Nb2Co2GaSb (space group I-42d, tetragonal), (110) facet, thickness t = 8.2 Å; r2SCAN+rVV10; surface energy γ 2.54 J/m2
rock-salt CrN (space group Fm-3m), (001) surface, 6.1 Å film; CHGNet 0.3.0 (machine-learned potential) (remark: not the ground state); surface energy γ 0.38 J/m2
CaMg2Cu2 (space group Cmc2_1, orthorhombic), (010) facet, thickness t = 9.0 Å; PET-OMAD-S (machine-learned potential); surface energy γ 0.52 J/m2
PdAg3 (space group P63/mmc), (10-11) surface, 10.1 Å film; HISS (remark: doubtful: it includes the strain energy of another functional's geometry); surface energy γ 1.03 J/m2
Hf3Au2CuAl3 (space group P-62m, hexagonal), (10-10) facet, thickness t = 17.5 Å; optPBE-vdW (remark: doubtful: it includes the strain energy of another functional's geometry); surface energy γ 1.85 J/m2
Ni2SeTe2 (space group P-1), (001) surface, 9.9 Å film; r²SCAN (remark: doubtful: the cells may differ in a second way, such as a distortion that only some of them made, so their differences needn't come from the stated change); surface energy γ 0.05 J/m2
CsMgTlCl6 (space group P312, trigonal), (11-20) facet, thickness t = 6.6 Å; PBEsol; surface energy γ 0.14 J/m2
Hf2NbAl (space group Cmcm, orthorhombic), (010) facet, thickness t = 4.9 Å; r²SCAN; surface energy γ 2.14 J/m2
AuAg (space group Pmma, orthorhombic), (100) facet, thickness t = 11.9 Å; rev-vdW-DF2 (remark: doubtful: it includes the strain energy of another functional's geometry); surface energy γ 1.02 J/m2
Sc4PtCu2Al (space group R-3m), (11-20) surface, 6.9 Å film; HSE06 (remark: doubtful: it includes the strain energy of another functional's geometry); surface energy γ 1.41 J/m2
HfZr2N (space group Cmc2_1, orthorhombic), (100) facet, thickness t = 6.4 Å; PBEsol; surface energy γ 2.26 J/m2
TaMo2C (space group P63/mmc), (11-20) surface, 7.5 Å film; PET-OMat-S (machine-learned potential); surface energy γ 2.63 J/m2
Cd4HgS4Se (space group Imm2, orthorhombic), (010) facet, thickness t = 4.2 Å; r²SCAN; surface energy γ 0.33 J/m2
Pt3Ni4 (space group Immm), (010) surface, 7.1 Å film; PBEsol; surface energy γ 2.45 J/m2
TaNbGe (space group Pnma, orthorhombic), (001) facet, thickness t = 16.9 Å; PBEsol; surface energy γ 2.41 J/m2
Ti2Al3 (space group I4/mmm, tetragonal), (100) facet, thickness t = 4.2 Å; HSE06 (remark: doubtful: it includes the strain energy of another functional's geometry); surface energy γ 1.68 J/m2
ZrAgAl (space group I4mm, tetragonal), (110) facet, thickness t = 10.7 Å; PBEsol; surface energy γ 1.60 J/m2
Pt2Te (space group P6_3/mmc, hexagonal), (10-11) facet, thickness t = 12.6 Å; r2SCAN+SOC (remark: doubtful: it includes the strain energy of another functional's geometry); surface energy γ 1.08 J/m2
NbMo4Cr (space group P4/mmm, tetragonal), (101) facet, thickness t = 11.8 Å; r2SCAN+rVV10; surface energy γ 3.55 J/m2
PuSb (space group Fm-3m), (001) surface, 6.2 Å film; PBEsol; surface energy γ 0.72 J/m2
Pb2CdS2Se (space group P1), (010) surface, 4.2 Å film; MACE-MPA-0 (machine-learned potential); surface energy γ 0.15 J/m2
ScGeO (space group P4/nmm, tetragonal), (100) facet, thickness t = 7.4 Å; MACE-MPA-0 (machine-learned potential); surface energy γ 0.83 J/m2
SnSSe (space group F-43m), (110) surface, 9.4 Å film; LDA (remark: doubtful: it includes the strain energy of another functional's geometry); surface energy γ 0.53 J/m2
MgZrIrIn (space group F-43m, cubic), (110) facet, thickness t = 6.9 Å; MACE-MPA-0 (machine-learned potential); surface energy γ 1.12 J/m2
hexagonal La2O3 (space group P-3m1, trigonal), (10-11) facet, thickness t = 11.8 Å; SevenNet-0 (machine-learned potential); surface energy γ 0.88 J/m2
VCo3 (space group P6_3/mmc, hexagonal), (0001) facet, thickness t = 6.0 Å; MACE-MPA-0 (machine-learned potential); surface energy γ 2.35 J/m2
Pd5Al6 (space group C2/m, monoclinic), (010) facet, thickness t = 12.6 Å; PET-MAD-S 1.6 (machine-learned potential); surface energy γ 1.33 J/m2
FeAl (space group Imma, orthorhombic), (001) facet, thickness t = 16.3 Å; PET-OMat-S (machine-learned potential); surface energy γ 1.57 J/m2
TaRh (space group Pmma), (100) surface, 6.8 Å film; r²SCAN; surface energy γ 2.54 J/m2
Cd5S2Se3 (space group R3m, rhombohedral), (11-20) facet, thickness t = 8.5 Å; HSE06; surface energy γ 0.32 J/m2
TaPd2 (space group I4/mmm, tetragonal), (001) facet, thickness t = 16.7 Å; optB88-vdW; surface energy γ 2.17 J/m2
ScFe4P2 (space group P42/mnm), (001) surface, 3.5 Å film; PBEsol; surface energy γ 2.74 J/m2